Simulation summary

SiH2CH3 adsorbed on Cu(111)
functional: rev-vdW-DF2
minimum adsorbate–surface Si–Cu distance: 2.30 Å
minimum adsorbate–surface H–Cu distance: 1.80 Å
r(C–H) within the adsorbate: 1.10 Å
r(C–Si) within the adsorbate: 1.88 Å
max. Si-H bond length (adsorbate): 1.58 Å